When a Zn atom (bonded to 4 O; 3.67 Å from the defect) (the higher in coupling of 2 such) at an O vacancy (charge +2; the missing O was bonded to 2 Ga and 1 Zn; nearest metals Ga at 1.9 Å, Zn at 2.2 Å, Zn at 3.3 Å, Zn at 3.5 Å and Zn at 3.5 Å) in amorphous Ga-Zn oxide (Ga:Zn = 1:5) is calculated with r2SCAN (remark: such values missed their lab check; a learned potential made the glass; includes a lasting rearrangement of the glass), the nuclear quadrupole coupling constant C_Q of ⁶⁷Zn is 19.5 MHz and the EFG asymmetry parameter η is 0.83. We ran LAK on r²SCAN geometries on a Zn atom (bonded to 4 O; 3.25 Å from the defect) at an O vacancy holding two H (charge 0; as two H on metals; the missing O was bonded to 2 In and 2 Zn; nearest metals In at 2.2 Å, In at 2.2 Å, Zn at 2.4 Å, Zn at 3.1 Å and Zn at 3.1 Å) in amorphous In-Ga-Zn oxide (In:Ga:Zn = 2:1:3) (remark: such values missed their lab check; a learned potential made the glass) and found that its nuclear quadrupole coupling constant C_Q of ⁶⁷Zn is 30.6 MHz. We ran HSE06 on r²SCAN geometries on a Zn atom (bonded to 4 O; 2.85 Å from the defect) at interstitial H (charge -1; as H on metal; nearest metals Zn at 1.7 Å, In at 1.9 Å, In at 2.8 Å, Zn at 2.8 Å and Zn at 2.9 Å) in amorphous indium-zinc oxide (1:5 In:Zn) (remark: such values missed their lab check; a learned potential made the glass; usually not the lowest form at this charge) and found that its nuclear quadrupole coupling constant C_Q of ⁶⁷Zn is -20.6 MHz. When a Zn atom (bonded to 4 O; 3.12 Å from the defect) at interstitial H (charge +1; as a hydroxyl; nearest metals Zn at 2.3 Å, Ga at 2.6 Å, Ga at 2.7 Å, In at 2.9 Å and Zn at 2.9 Å) in amorphous oxide with a metal composition of In:Ga:Zn = 1:1:4 is calculated with r2SCAN (remark: such values missed their lab check; a learned potential made the glass), the nuclear quadrupole coupling constant C_Q of ⁶⁷Zn is -17.3 MHz and the EFG asymmetry parameter η is 0.76. We ran r2SCAN on a Zn atom (bonded to 4 O; 3.70 Å from the defect) at interstitial H (charge -1; as H on metal; nearest metals Zn at 1.6 Å, Ga at 1.9 Å, Ga at 2.7 Å, Zn at 2.7 Å and Zn at 3.6 Å) in amorphous oxide with a metal composition of In:Ga:Zn = 1:3:2 (remark: such values missed their lab check; a learned potential made the glass; usually not the lowest form at this charge) and found that its nuclear quadrupole coupling constant C_Q of ⁶⁷Zn is -14.2 MHz and its EFG asymmetry parameter η is 0.45. We ran r2SCAN on a Zn atom (bonded to 4 O; 2.71 Å from the defect) at an O vacancy holding one H (charge -1; as H on metal; the missing O was bonded to 2 In and 2 Zn; nearest metals Zn at 1.9 Å, In at 2.1 Å, In at 2.3 Å, Zn at 2.7 Å and Zn at 3.2 Å) in amorphous indium-zinc oxide (1:2 In:Zn) (remark: such values missed their lab check; a learned potential made the glass; it may ionize in a larger cell; metals trap two of the electrons, and in HSE06 such forms are almost never as stable as charge +1) and found that its nuclear quadrupole coupling constant C_Q of ⁶⁷Zn is 25.2 MHz and its EFG asymmetry parameter η is 0.23. We ran r2SCAN on a Zn atom (bonded to 4 O; 2.83 Å from the defect) at interstitial H (charge -1; as H on metal; nearest metals Zn at 1.7 Å, Ga at 1.8 Å, Ga at 2.7 Å, Zn at 2.8 Å and Zn at 3.0 Å) in amorphous gallium-zinc oxide (1:2 Ga:Zn) (remark: such values missed their lab check; a learned potential made the glass; usually not the lowest form at this charge; includes a lasting rearrangement of the glass) and found that its nuclear quadrupole coupling constant C_Q of ⁶⁷Zn is -19.5 MHz and its EFG asymmetry parameter η is 0.69. We ran LAK on r²SCAN geometries on a Zn atom (bonded to 5 O; to 4 O without the defect; 4.00 Å from the defect) at an O vacancy with one H 3.1 Å away (charge -1; as H on metal; the missing O was bonded to 1 In, 1 Ga and 2 Zn; the metals nearest to the vacant site are In at 1.7 Å, In at 2.1 Å, Zn at 2.2 Å, Ga at 2.7 Å and Zn at 3.2 Å) in amorphous oxide with a metal composition of In:Ga:Zn = 1:1:2 (remark: such values missed their lab check; a learned potential made the glass; metals trap two of the electrons, and in HSE06 such forms are almost never as stable as charge +1; includes a lasting rearrangement of the glass) and found that its nuclear quadrupole coupling constant C_Q of ⁶⁷Zn is 34.4 MHz. We ran HSE06 on r²SCAN geometries on a Zn atom (bonded to 4 O; 3.88 Å from the defect) at interstitial H (charge +1; as a hydroxyl; nearest metals Ga at 2.2 Å, Zn at 2.3 Å, Zn at 2.3 Å, Zn at 2.7 Å and Zn at 2.8 Å) in amorphous oxide with a metal composition of In:Ga:Zn = 1:3:6 (remark: such values missed their lab check; a learned potential made the glass; includes a lasting rearrangement of the glass) and found that its nuclear quadrupole coupling constant C_Q of ⁶⁷Zn is 40.0 MHz. When a Zn atom (bonded to 4 O; 3.86 Å from the defect) at interstitial H (charge +1; as a hydroxyl; nearest metals Zn at 2.4 Å, Zn at 2.5 Å, Zn at 2.7 Å, In at 2.8 Å and Zn at 3.0 Å) in amorphous indium-zinc oxide (1:3 In:Zn) is calculated with r2SCAN (remark: such values missed their lab check; a learned potential made the glass), the nuclear quadrupole coupling constant C_Q of ⁶⁷Zn is -15.1 MHz and the EFG asymmetry parameter η is 0.84. We ran LAK on r²SCAN geometries on a Zn atom (with a share of the trapped electrons; neighbours O at 1.97, 2.00 and 2.04 Å; nearest metal In at 2.56 Å; 4.96 Å from the defect) at interstitial H (charge -1; as a hydroxyl; nearest metals Zn at 2.6 Å, In at 2.9 Å, In at 2.9 Å, Ga at 3.0 Å and In at 3.1 Å) in amorphous oxide with a metal composition of In:Ga:Zn = 3:1:1 (remark: such values missed their lab check; a learned potential made the glass; it may ionize in a larger cell; metals trap two of the electrons, and in HSE06 such forms are almost never as stable as charge +1; the sign means little, as η is near 1) and found that its nuclear quadrupole coupling constant C_Q of ⁶⁷Zn is -10.5 MHz and its EFG asymmetry parameter η is 0.94. We ran r2SCAN on a Zn atom (bonded to 4 O; 3.41 Å from the defect) at an O vacancy with one H 3.5 Å away (charge -1; as H on metal; the missing O was bonded to 1 In, 1 Ga and 1 Zn; the metals nearest to the vacant site are Zn at 1.7 Å, In at 1.9 Å, In at 2.4 Å, Zn at 3.3 Å and In at 3.4 Å) in amorphous oxide with a metal composition of In:Ga:Zn = 2:1:2 (remark: such values missed their lab check; a learned potential made the glass; it may ionize in a larger cell; metals trap two of the electrons, and in HSE06 such forms are almost never as stable as charge +1) and found that its nuclear quadrupole coupling constant C_Q of ⁶⁷Zn is 22.0 MHz and its EFG asymmetry parameter η is 0.83. When a Zn atom (bonded to 4 O; 3.33 Å from the defect) at an O vacancy holding one H (charge -1; as H on metal; the missing O was bonded to 1 Ga and 3 Zn; nearest metals Zn at 1.7 Å, Ga at 1.7 Å, Zn at 1.8 Å, Zn at 2.1 Å and Zn at 3.7 Å) in amorphous gallium-zinc oxide (1:1 Ga:Zn) is calculated with HSE06 on r²SCAN geometries (remark: such values missed their lab check; a learned potential made the glass; it may ionize in a larger cell; metals trap two of the electrons), the nuclear quadrupole coupling constant C_Q of ⁶⁷Zn is -22.0 MHz. We ran r2SCAN on a Zn atom (bonded to 4 O; 2.62 Å from the defect) at an O vacancy with one H 3.3 Å away (charge -1; as H on metal; the missing O was bonded to 2 In and 2 Zn; the metals nearest to the vacant site are In at 1.6 Å, Zn at 1.8 Å, Zn at 2.0 Å, Zn at 2.3 Å and Zn at 3.6 Å) in amorphous oxide with a metal composition of In:Ga:Zn = 5:1:6 (remark: such values missed their lab check; a learned potential made the glass; it may ionize in a larger cell; metals trap two of the electrons, and in HSE06 such forms are almost never as stable as charge +1) and found that its nuclear quadrupole coupling constant C_Q of ⁶⁷Zn is 23.0 MHz and its EFG asymmetry parameter η is 0.84. We ran r2SCAN on a Zn atom (bonded to 4 O; 2.49 Å from the defect) at interstitial H (charge +1; as a hydroxyl; nearest metals Ga at 2.4 Å, Zn at 2.5 Å, In at 2.6 Å, In at 3.1 Å and Zn at 3.1 Å) in amorphous phase of InGaZnO$_{4}$ (3 K/ps quench) (remark: such values missed their lab check; a learned potential made the glass) and found that its nuclear quadrupole coupling constant C_Q of ⁶⁷Zn is -32.3 MHz and its EFG asymmetry parameter η is 0.12. When a Zn atom (bonded to 4 O at 1.94 to 2.21 Å) in amorphous oxide with a metal composition of In:Ga:Zn = 5:1:3 (quenched sample no. 6, free of defects) is calculated with LAK on r²SCAN geometries (remark: such values missed their lab check; a learned potential made the glass; the sign means little, as η is near 1), the nuclear quadrupole coupling constant C_Q of ⁶⁷Zn is 26.9 MHz. We ran r2SCAN on a Zn atom (bonded to 4 O; 3.85 Å from the defect) at an O vacancy (charge +2; the missing O was bonded to 2 Ga and 1 Zn; nearest metals Zn at 1.9 Å, Ga at 2.5 Å, Ga at 2.8 Å, Ga at 2.8 Å and Ga at 3.2 Å) in amorphous gallium-zinc oxide (2:1 Ga:Zn) (remark: such values missed their lab check; a learned potential made the glass) and found that its nuclear quadrupole coupling constant C_Q of ⁶⁷Zn is -22.8 MHz and its EFG asymmetry parameter η is 0.24. We ran LAK on r²SCAN geometries on a Zn atom (bonded to 4 O; 2.98 Å from the defect) at interstitial H (charge +1; as a hydroxyl; nearest metals Ga at 2.5 Å, In at 2.6 Å, In at 2.7 Å, In at 2.8 Å and In at 2.8 Å) in amorphous In-Ga-Zn oxide (In:Ga:Zn = 3:2:1) (remark: such values missed their lab check; a learned potential made the glass) and found that its nuclear quadrupole coupling constant C_Q of ⁶⁷Zn is 23.6 MHz. When a Zn atom (bonded to 4 O; 3.23 Å from the defect) at an O vacancy with one H 2.2 Å away (charge -1; as H on metal; the missing O was bonded to 2 In and 1 Zn; the metals nearest to the vacant site are In at 1.6 Å, In at 1.8 Å, Zn at 2.3 Å, In at 3.2 Å and In at 3.3 Å) in amorphous In-Zn oxide (In:Zn = 1:1) is calculated with r2SCAN (remark: such values missed their lab check; a learned potential made the glass; the structure isn't a minimum in HSE06; it may ionize in a larger cell; metals trap two of the electrons, and in HSE06 such forms are almost never as stable as charge +1), the nuclear quadrupole coupling constant C_Q of ⁶⁷Zn is 29.4 MHz and the EFG asymmetry parameter η is 0.05. We ran LAK on r²SCAN geometries on a Zn atom (bonded to 4 O at 1.93 to 2.05 Å) in amorphous gallium-zinc oxide (5:1 Ga:Zn) (quenched sample no. 4, free of defects) (remark: such values missed their lab check; a learned potential made the glass) and found that its nuclear quadrupole coupling constant C_Q of ⁶⁷Zn is -9.7 MHz.